Calculated properties

At the GGA-PBEsol level, a film with its surfaces parallel to the (11-20) planes of titanium tin nitride (Ti2SnN) (≈8-Å-thick layer with the outermost Sn substituted by Si, indices in the ordered crystal's lattice basis) shows a density of states within about 0.2 eV of the Fermi energy of 0.629 states/eV per atom, a spin polarisation of the electronic states near the Fermi level of -3.18 % and a largest on-site spin moment of 0.074 Bohr magnetons.

At the r²SCAN level, the (11-20) surface of LaIrNi2 in R3m (8.4 Å film) shows a density of states within about 0.2 eV of the Fermi energy of 1.077 states/eV per atom.

At the r²SCAN+SOC level, tetragonal BaPdSiGe2 in I4mm shows a density of states within about 0.2 eV of the Fermi energy of 0.377 states/eV per atom.

According to r²SCAN+SOC, a (10-10)-oriented surface of hexagonal magnesium yttrium platinum silicide (Mg3Y3PtSi2) in P-62m (slab thickness = 6.2 Å) has a density of states within about 0.2 eV of the Fermi energy of 0.412 states/eV per atom.

At the HISS level, a (100)-oriented surface of tetragonal Fe4Pt4Ni intermetallic in I4/mmm (slab thickness = 4.0 Å) shows a density of states within about 0.2 eV of the Fermi energy of 0.313 states/eV per atom and a largest on-site spin moment of 3.507 Bohr magnetons.

At the r²SCAN level, a (11-20)-oriented surface of hexagonal ScAuIn intermetallic in P-6m2 (slab thickness = 11.6 Å) shows a density of states within about 0.2 eV of the Fermi energy of 0.836 states/eV per atom.

According to HSE, a (11-20)-oriented surface of rhombohedral manganese gold carbide (Mn2AuC) in R-3m (slab thickness = 8.6 Å) has a density of states within about 0.2 eV of the Fermi energy of 0.302 states/eV per atom, a spin polarisation of the electronic states near the Fermi level of -14.44 % and a largest on-site spin moment of 3.447 Bohr magnetons.

According to HISS, a (001)-oriented surface of tetragonal elemental rubidium (Rb) in I4/mmm (slab thickness = 21.3 Å) has a density of states within about 0.2 eV of the Fermi energy of 0.907 states/eV per atom.

At the optB86b-vdW level, trigonal Sc2Ir3Zn intermetallic in P-3m1 shows a density of states within about 0.2 eV of the Fermi energy of 0.325 states/eV per atom.

At the GGA-PBEsol level, tetragonal CaPtZnAl2 intermetallic in I4mm shows a density of states within about 0.2 eV of the Fermi energy of 0.487 states/eV per atom.

According to GGA-PBEsol, a (010)-oriented surface of monoclinic yttrium bismuth selenide (Y6BiSe5) in C2/m (slab thickness = 12.3 Å) has a density of states within about 0.2 eV of the Fermi energy of 0.463 states/eV per atom.

At the DFT-LDA level, the (110) surface of Mg2AuAg in Fm-3m (11.5 Å film) shows a density of states within about 0.2 eV of the Fermi energy of 0.365 states/eV per atom.

At the GGA-PBEsol level, a (100)-oriented surface of orthorhombic palladium indium arsenide (Pd3In2As) in Cmc21 (slab thickness = 5.8 Å) (remark: doubtful: the cells may differ in a second way, such as a distortion that only some of them made, so their differences needn't come from the stated change) shows a density of states within about 0.2 eV of the Fermi energy of 0.506 states/eV per atom.

According to GGA-PBEsol, tetragonal Ti2CrCo intermetallic in P4/mmm has a density of states within about 0.2 eV of the Fermi energy of 0.912 states/eV per atom, an average band velocity magnitude at EF of 2.668 10⁵ m/s, a VRH shear modulus G of 72.97 GPa, a Young's modulus (Voigt–Reuss–Hill average) of 194.0 GPa, an elastic modulus C11 of 286.4 GPa and an elastic modulus C12 of 162.1 GPa.

According to r²SCAN+SOC, tetragonal Ta5Mo3 intermetallic in P4/mmm has a density of states within about 0.2 eV of the Fermi energy of 0.885 states/eV per atom.

According to GGA-PBEsol, tetragonal Hf2Sn intermetallic in I4/mcm (remark: doubtful) has a density of states within about 0.2 eV of the Fermi energy of 0.343 states/eV per atom.